crystal	symmetry	system	functional	remark	result
trinickel silicide	Pm-3m	vacancy-mediated W diffusion, replacing nickel, with a nickel-site vacancy as its partner	optB86b-vdW on r2SCAN geometries	not checked against measurements; an upper bound; activation energies built on it missed their lab check	migration barrier (in all three dimensions) 0.88 eV; top of the highest hop in which the guest moves (above the lowest guest-vacancy pair) 0.71 eV
amorphous indium-gallium oxide (1:2 In:Ga)	-	O atom (bonded to 3 In; 2.59 Å from the defect) at an O vacancy holding one H (charge -1; as H on metal; the missing O was bonded to 2 Ga; nearest metals Ga at 1.4 Å, Ga at 1.7 Å, Ga at 2.6 Å, In at 2.9 Å and In at 3.5 Å)	HSE06 on r2SCAN geometries	such values missed their lab check; a learned potential made the glass; metals trap two of the electrons, and in HSE06 such forms are almost never as stable as charge +1	quadrupole coupling C_Q of ¹⁷O 6.01 MHz
rutile (titanium(IV) oxide)	-	Tc on the Ti site, charge -1, spin 1, about D2h symmetry, nucleus: Ti with 6 O at 1.93 to 1.99 Å, 3.58 Å from the atom with the most spin, mean of 4 alike	DD-PBE0 on HSE06 geometries	-	net spin on the atom (in its Voronoi cell) 0.024 electrons
β-Si3N4(0001) surface with 6.0 NH2/nm² and 6.0 NH/nm²	-	reaction N-H* + SiMe(OMe)3 → N-SiMe(OMe)2* + MeOH (first ligand exchange), in-plane supercell area of 1.50 nm²	transition-state theory on HSE06-D3(BJ)//r2SCAN+rVV10 with a ωB97M-V cluster correction	r2SCAN+rVV10 missed its lab check on barriers; a higher saddle may lie on the way	log10 of the rate constant of crossing the barrier in s⁻¹ (from the adsorbed state, 100 °C) -3.6; log10 of the rate constant of crossing the barrier in s⁻¹ (from the adsorbed state, 200 °C) -0.4; log10 of the rate constant of crossing the barrier in s⁻¹ (from the adsorbed state, 300 °C) 1.6; log10 of the rate constant of crossing the barrier in s⁻¹ (from the adsorbed state, 400 °C) 3.1